r2SCAN meta-GGA run on added fluorine atom in amorphous Ta50C25N25, in one cell, at the highest saddle of the easiest endless path, with nearby atoms Ta 2.10, Ta 2.19, Ta 2.24, C 2.36, Ta 2.40, Ta 2.57 Å away (remark: a learned potential made the glass; no mode is imaginary here, as the unstable one also moves the host) finished: lowest of the three local vibrational mode (LVM) frequencies of F in the frozen host = 21 1/cm, intermediate of the three vibrational eigenfrequencies of the F atom in a static host = 370 1/cm, highest of the three F vibrational frequencies with host atoms fixed = 511 1/cm